We ran DD-RSH-CAM, as a correction to r2SCAN+rVV10 on wurtzite CdS(10-10) [P6_3mc, #186] and found that its EA (DD-RSH-CAM) is 4.25 eV and its DD-RSH-CAM ionization energy (IE) of the lowest-energy facet is 7.12 eV. In the lab, CdS (P63mc) shows an electron affinity of 4.5 eV and an ionisation energy of 7.21 eV.

We ran DD-RSH-CAM, as a correction to r2SCAN on the (110) surface of Ca4Al6O13 [I-43m] (remark: a learned potential puts a cut that couldn't be used 1.15 J/m² lower) and found that its EA (DD-RSH-CAM) is 1.61 eV and its DD-RSH-CAM ionization energy (IE) of the lowest-energy facet is 9.59 eV.

When the (10-10) surface of MgZn4Te5 [P3m1] is calculated with DD-RSH-CAM, as a correction to r2SCAN, the EA (DD-RSH-CAM) is 3.29 eV and the DD-RSH-CAM ionization energy (IE) of the lowest-energy facet is 6.00 eV.

When the (010) surface of MgZnSe2 [Pmn21] is calculated with DD-RSH-CAM, as a correction to r2SCAN+rVV10 (remark: about 0.3 eV less on a face of like energy), the EA (DD-RSH-CAM) is 3.47 eV and the DD-RSH-CAM ionization energy (IE) of the lowest-energy facet is 7.24 eV.

We ran DD-RSH-CAM, as a correction to r2SCAN+rVV10 on monoclinic HgTeI(100) [C2/m, #12] and found that its EA (DD-RSH-CAM) is 4.13 eV and its DD-RSH-CAM ionization energy (IE) of the lowest-energy facet is 5.70 eV.

We ran DD-RSH-CAM, as a correction to r2SCAN on farringtonite Mg3(PO4)2(011) [P2_1/c, #14] and found that its EA (DD-RSH-CAM) is 1.11 eV and its DD-RSH-CAM ionization energy (IE) of the lowest-energy facet is 11.23 eV.

We ran DD-RSH-CAM, as a correction to r2SCAN on the (001) surface of NaC5H2O5N3·2H2O [P21/m] (remark: about 0.4 eV less on a face of like energy) and found that its EA (DD-RSH-CAM) is 2.96 eV and its DD-RSH-CAM ionization energy (IE) of the lowest-energy facet is 8.39 eV.

When tetragonal MgAl2GeN4(110) [I-42m, #121] is calculated with DD-RSH-CAM, as a correction to r2SCAN+rVV10 (remark: from the mean of two faces 0.8 eV apart), the EA (DD-RSH-CAM) is 1.65 eV and the DD-RSH-CAM ionization energy (IE) of the lowest-energy facet is 7.15 eV.

When orthorhombic ZnSiN2(100) is calculated with DD-RSH-CAM, as a correction to r2SCAN+rVV10, the EA (DD-RSH-CAM) is 1.78 eV and the DD-RSH-CAM ionization energy (IE) of the lowest-energy facet is 7.39 eV.

We ran DD-RSH-CAM, as a correction to r2SCAN on the (001) surface of GaAl3N4 [Pm] and found that its EA (DD-RSH-CAM) is 1.45 eV and its DD-RSH-CAM ionization energy (IE) of the lowest-energy facet is 7.17 eV.

When the (110) surface of Ga2Te5 [I4/m] is calculated with DD-RSH-CAM, as a correction to r2SCAN+rVV10 (remark: about 0.6 eV more on a face of like energy), the EA (DD-RSH-CAM) is 3.78 eV and the DD-RSH-CAM ionization energy (IE) of the lowest-energy facet is 5.32 eV.

We ran DD-RSH-CAM, as a correction to r2SCAN on rhombohedral Ba3SeO6(11-20) [R-3, #148] (remark: about 1.2 eV less on a face of like energy) and found that its EA (DD-RSH-CAM) is 0.72 eV and its DD-RSH-CAM ionization energy (IE) of the lowest-energy facet is 7.20 eV.